formula  space group  system  method  result
ordered Si₀.₅Sn₀.₅  R3̄m, no. 166  under biaxial strain of +2% in the (112̄0) plane  PET-OMat-S (machine-learned potential)  strain energy per atom 8.019 meV per atom; mean in-plane stress σ_∥ (positive = tensile) 2.208 GPa
BST50  I4mm, no. 107  under uniaxial strain of +1.5% in the [100] direction  PBEsol  strain energy per atom 2.227 meV per atom; uniaxial stress (+ tensile, − compressive) 4.056 GPa
ordered Sn₀.₂Si₀.₈C  R3m, no. 160  under uniaxial strain of +0.8% in the [0001] direction  MACE-MPA-0 (machine-learned potential)  strain energy per atom 0.933 meV per atom; uniaxial stress (+ tensile, − compressive) 3.196 GPa
KMgBi  P4/nmm  +2.25% shear strain between [100] and [001]  r²SCAN  strain energy per atom 0.560 meV per atom; shear stress σ_s 0.239 GPa
beta-quartz silica  -  -4.5% strain along [11̄00], no Poisson relaxation  non-SCC DFTB (tight binding)  strain energy per atom 16.81 meV per atom; uniaxial stress (+ tensile, − compressive) -9.127 GPa
AuAlSe2  -  sheet, +3% biaxial strain in its plane  RPBE  strain energy per atom 10.59 meV per atom; average in-plane stress σ_2D (+ tensile, − compressive) 1.212 N/m
HfZr₂N₃  P3̄m1, no. 164  under uniaxial strain of +1% in the [112̄0] direction  PET-OMat-S (machine-learned potential)  strain energy per atom 1.450 meV per atom; uniaxial stress (+ tensile, − compressive) 3.803 GPa
NaCuO  I4/mmm, no. 139  under uniaxial strain of +3% in the [100] direction  PBE  strain energy per atom 2.507 meV per atom; uniaxial stress (+ tensile, − compressive) 1.780 GPa